Computed values

MgO(100) with a PdTe2(0001) overlayer; r2SCAN+rVV10 with HSE06 band edges (remark: this method failed a lab check: a barrier's change between two metals on one substrate); electron barrier: 4.62 eV; hole barrier: 2.07 eV
SnF4(001) with a ZrH2(101) overlayer; r2SCAN+rVV10 with HSE06 band edges (remark: this method failed a lab check: a barrier's change between two metals on one substrate); electron barrier: 0.0761 eV; hole barrier: 5.47 eV